Simulation summary

[DFT-r2SCAN] Rh2Pt (No. 164): mean imaginary part of the interband dielectric function from 800 to 2500 nm = 74